{"formula": "cassiterite (stannic oxide)", "case": "indium-for-tin substitution paired with a niobium-for-tin substitution, charge +1, spin 1/2, about Cs symmetry, nucleus: Sn with 6 O at 2.06 to 2.08 Å, 3.7 Å from the atom with the most spin", "xc": "DD-PBE0 on HSE06 geometries", "remark": "the isotropic part lacks core polarization", "Fermi contact term of the ¹¹⁹Sn hyperfine interaction [MHz]": 12.0, "¹¹⁹Sn dipolar hyperfine coupling T (A∥ = a_iso + 2T) [MHz]": -0.45}